Calculated properties

amorphous indium gallium zinc oxide with an atomic ratio of In:Ga:Zn = 2:2:1, Ga atom (bonded to 5 O; 3.34 Å from the defect) at interstitial H (charge -1; as H on metal; nearest metals In at 1.8 Å, In at 2.1 Å, Ga at 3.3 Å, Zn at 3.4 Å and In at 3.6 Å) / r2SCAN meta-GGA (remark: not checked against measurements; a learned potential made the glass; usually not the lowest form at this charge; without the cell's charged background, about 0.2 eV higher per unit of positive charge; with the core hole its sign may differ) / initial-state contribution to the Ga 1s binding energy shift from the average over Ga atoms in the defect-free film: -0.33 eV / change in the atom's initial-state Ga 1s binding energy on introducing the defect: -0.35 eV
TiI4 + H2O2 → Ti(OOH)I3 + HI (gas-phase protonolysis) / ωB97X-D3(BJ) / ΔS‡ (298 K, 1 bar, singlet path, vs. separated reactants): -159.4 J/(mol K) / ZPE correction to the singlet barrier height measured from the isolated reactants: -9.5 kJ mol⁻¹
amorphous indium gallium zinc oxide with an atomic ratio of In:Ga:Zn = 4:2:3, Zn atom (bonded to 5 O; 3.88 Å from the defect) at interstitial H (charge -1; as H on metal; nearest metals In at 1.7 Å, In at 2.1 Å, Zn at 2.9 Å, Ga at 3.0 Å and In at 3.1 Å) / HSE06 on r2SCAN geometries (remark: such values missed their lab check; a learned potential made the glass; usually not the lowest form at this charge) / electric quadrupole interaction constant C_Q(⁶⁷Zn): -10.3 MHz
PH3 at the CH3-terminated Si(111) surface, one CH3 per topmost Si, not dissociated, surface concentration 0.87E14 cm-2 / r2SCAN+rVV10 / adsorbate charge state from Bader charge analysis (net charge, electron gain negative): 0.00 e / change in vacuum level on adsorption: -0.06 eV
pristine RuAl(110), F atom (bonded to Al and Ru of the surface) of reacted XeF2 (split into Xe (on Ru), F (on Al) and F (on Al and Ru)), adsorbate coverage of 1.00 per nm² / r2SCAN on r2SCAN+rVV10 geometries (remark: other products may be lower) / Bader effective charge of fluorine in the ground state: -0.85 e / final-state Bader charge of F, including the core-hole charge: -0.11 e / screening electrons gained by the adsorbate with the core hole (Bader count, which overstates charge transfer): 0.29
MeOH adsorbed on hydroxylated monoclinic HfO2(-111), with 2.3 terminal OH and 2.3 bridging OH per nm², coverage 0.76 per nm², intact / r2SCAN+rVV10 (remark: not checked against measurements) / E_slab+ads − E_slab − E_ads,free: -1.45 eV
adsorbed MoCl2 on silicon-terminated MoSi2(10-11) (hexagonal polymorph) / rev-vdW-DF2 (remark: this method missed its lab check; a bond is so stretched that an adsorbate may be little more than its pieces; some starts fell apart, so it may be short-lived) / formation energy w.r.t. Mo(s) + HCl(g) + H2(g): -1.98 eV
MoCp(CO)2(NO) adsorbed on Mo(110) / optB88-vdW//rev-vdW-DF2 (remark: the same calculation in rev-vdW-DF2 missed its lab check; some starts fell apart, so it may be short-lived) / chemisorption or physisorption energy (negative if bound): -5.96 eV / E_f [Mo(s)/CH4(g)/H2O(g)/NH3(g)/H2(g) references]: 5.46 eV
gaseous PHBr⁻, singlet, anion of: bromohydridophosphorus / ωB97X-D3(BJ) / zero point energy (ZPE): 0.218 eV
bare ruthenium(0001), reaction Ru(EtCp)2 → C14H17Ru* + H* (by C-H scission; Ru(EtCp)2 = bis(ethylcyclopentadienyl)ruthenium) at a full inhibitor layer of (dimethylamino)trimethylsilane (bound by SiMe3(NMe2) → SiC5H14N* + ½ H2; 1.9 per nm²), less one molecule per cell,, 1.57 nm² surface unit cell, gas-phase pressure of 10 Pa / transition-state theory on rev-vdW-DF2//r2SCAN+rVV10 (remark: not checked against measurements; an unconfirmed saddle; with estimated vibrations) / log10(k_−1/s⁻¹) for the reverse step at 250 °C: 11.0 / log10 of the reaction probability per impingement at T = 250 °C: 0.0
hydroxylated α-Al2O3 (0001) facet with bridge-bonded OH at a surface concentration of 15.3/nm², surface O atom (bonded to 2 Al, and to Al of the adsorbate; accepting an H bond from O; 0.1 Å above the adsorbate-free surface's top heavy atom) beside the adsorbed product of the step O-SiMe3* + AlMe3 → O-AlMe2* + SiMe4 (earlier: SiMe3(NMe2) binds at O-H and loses NMe2 as HNMe2), adsorbate coverage of 0.73 per nm² / HSE06 ΔSCF on r2SCAN+rVV10 geometries (remark: its lab check passed, but had no case like this; the product may have lower forms) / binding energy E_b of the oxygen 1s level with respect to the vacuum level of the surface without adsorbates (calibrated to one measured line): 533.99 eV / O 1s chemical shift referenced to the substrate's own O 1s line: -0.17 eV
clean TiN(100), ordered monolayer of the amine C18H39N (R-NH2 → RNH2*, R = octadecyl), molecules packed at 3.2 per nm², 2 to a cell / rev-vdW-DF2 (remark: this kind of calculation missed its lab check; such changes were mostly too negative) / work function shift ΔΦ on coating: -1.61 eV
LuAl (Pbcm), r2SCAN structure, axes c < a < b / r2SCAN + Boltzmann transport with a constant mean free path (remark: this method missed its lab check; the mean Hall coefficient's sign depends on the scattering that is assumed; the bands' parts of the mean Hall coefficient nearly cancel, so unequal scattering could change even its sign) / initial slope dρ_H/dB of the ordinary Hall resistivity for B ∥ a at 295 K (negative if electron-like): -0.894 ×10⁻¹⁰ m³/C / ordinary low-field Hall coefficient R_H for B ∥ b at 295 K (negative for electrons): -2.64 ×10⁻¹⁰ m³/C / ordinary part of the weak-field Hall coefficient at 295 K for H//c (R_H < 0 if electron-like): 0.541 ×10⁻¹⁰ m³/C / orientationally averaged weak-field ordinary Hall coefficient at 295 K: -0.998 ×10⁻¹⁰ m³/C
orthorhombic LuSi (Cmcm, No. 63), 0.2 atomic percent excess silicon / RPBE + transition-state theory with r2SCAN vibrations (remark: the same calculation in r2SCAN missed its lab check on diffusion in compounds; a lower path may exist) / E_a of the formula-unit net-transport diffusivity (not tracer) at 300 °C, ∥ a: 2.72 eV / log10 D_a of whole formula units (D_a in cm²/s, net transport along a, not tracer) at 100 °C: -40.3 / log10 D_a of whole formula units (D_a in cm²/s, net transport along a, not tracer) at 300 °C: -27.5 / log10 D_a of whole formula units (D_a in cm²/s, net transport along a, not tracer) at 400 °C: -23.9
gaseous Zr(C5Me5)(CH6B)3 (CH6B has SMILES [BH3-]C), from the crystal with space group P43, 4 formula units per primitive cell / rev-vdW-DF2 / total dipole moment μ_tot: 4.39 D / mean Zr-C bond length: 2.536 Å / mean Zr-B bond length: 2.366 Å
α-cristobalite SiO2(101) with 4.9 single Si-OH groups per nm², reaction O-H* + SiH2(NEt2)2 → O-SiH2(NEt2)* + HNEt2 (first ligand exchange), lateral cell area of 1.63 nm² / RPBE//r2SCAN+rVV10 (remark: r2SCAN+rVV10 missed its lab check on barriers) / activation energy with respect to the adsorbed reactant: 0.53 eV / saddle-point energy relative to the separated reactants: 0.89 eV / activation energy of the reverse reaction starting from the adsorbed products: 1.00 eV / overall barrier height, largest energy difference between any state and a later, higher one, counting desorption: 0.89 eV
gas-phase reaction Al(N(CH3)2)2Br → Al(N(CH3)2)(CH3N)Br + CH3 / r2SCAN-D4//PBE0-D3(BJ) (remark: not checked against measurements) / reaction enthalpy at 298 K: 325.9 kJ mol⁻¹
the transition state of the gas-phase protolysis TiF4 + HI → TiF3I + HF, singlet path / ωB97X-D3(BJ) / magnitude of the imaginary wavenumber: 741 cm-1 / Hirshfeld partial charge summed over the first reactant's atoms: -0.06 e
reaction RhCp(CO)2* → Rh(CO)2* + (Cp)* on Rh(111) precovered with 1.3 (Cp) per nm², lateral cell area: 1.57 nm² / r2SCAN+rVV10//rev-vdW-DF2 (remark: the same calculation in rev-vdW-DF2 missed its lab check on clean surfaces' barriers; DFT didn't follow the whole path; the slab's lower magnetic state isn't used) / saddle-point energy with respect to the gaseous reactant: -3.19 eV
bare W(100), one impact of a neutral 15 eV He atom, incident along the normal, on a line that passes 1.18 Å from W at the top and 1.79 Å from W at the top, slab at 0 K, depths below the host's highest atom, negative above it / r2SCAN molecular dynamics (remark: one trajectory, not a mean) / total kinetic energy of the slab atoms after 13.7 fs: 0.18 eV / total kinetic energy of the slab atoms after 17.1 fs: 0.34 eV / total kinetic energy of the slab atoms after 27.6 fs: 0.99 eV / total kinetic energy of the slab atoms after 36.9 fs: 0.99 eV / total kinetic energy of the slab atoms after 42.3 fs: 0.90 eV / total kinetic energy of the slab atoms after 49.9 fs: 0.71 eV
(110) surface of ZnF2, ligand transfer F* + BCl3 → Cl* + BFCl2, which hands Cl to a top Zn atom (originally bonded to 5 F), A = 1.65 nm² per surface cell / r2SCAN+rVV10 (remark: not checked against measurements) / initial-state adsorption energy E_ads (negative values indicate binding): -1.35 eV / ΔE_rxn (separated reactants → separated products): -0.86 eV
amorphous indium gallium zinc oxide with an atomic ratio of In:Ga:Zn = 2:1:1, Zn atom (neighbours O at 1.89, 1.93 and 2.08 Å; H at 1.72 Å; nearest metal In at 2.93 Å; 1.72 Å from the defect) at an O vacancy holding two H (charge +2; as one H on metal and a hydroxyl; the missing O was bonded to 3 In and 1 Zn; nearest metals Zn at 1.8 Å, In at 2.1 Å, In at 2.4 Å, In at 2.4 Å and Ga at 3.8 Å) / HSE06 ΔSCF on r2SCAN geometries (remark: not checked against measurements; a learned potential made the glass; without the cell's charged background, about 0.2 eV higher per unit of positive charge) / ΔE_B(Zn 2p) with respect to the pristine-film Zn average: 0.46 eV
diamond (C), substitutional F impurity, net magnetization 2 μB (q = -1), 1 μB (q = -2) / HSE06 hybrid DFT (remark: such values missed their lab check) / ΔE_rel at q = -1, initial geometry q = -2: 0.11 eV / Huang–Rhys factor for lattice relaxation after the charge-state change -2 → -1, evaluated in charge state -1: 1.9 / ħω_eff, charge state q = -1, along the -1/-2 configuration coordinate: 55 meV / ΔE_rel at q = -2, initial geometry q = -1: 0.12 eV / Huang–Rhys factor for lattice relaxation after the charge-state change -1 → -2, evaluated in charge state -2: 2.0 / ħω_eff, charge state q = -2, along the -1/-2 configuration coordinate: 58 meV
InGaZnO4 (P2/m), vacancy of In, with its cations ordered, on the In site with 6 O neighbours at a mean 2.19 Å, net spin 2 μB at charge -1 and 1 μB at charge -2 / r2SCAN meta-GGA (remark: one charge is never the lowest (negative U); this method missed its lab check) / (−/2−) charge transition level above the VBM: 0.43 eV / (−/2−) charge transition level below the CBM: 1.36 eV